rev-vdW-DF2 predicts that the band of the Si-O stretch of OH bonded to Hf and Si (2 modes per cell) at the reacting site after the step O-H* + HfCl4 → O-HfCl3* + HCl on α-quartz SiO2(10-10) with a vicinal OH density of 7.6 per nm² (1.3 nm² cell) (remark: not checked against measurements; the product may have lower forms) has an absolute IR intensity A per cell (E-field perpendicular to the surface) of 45 km/mol.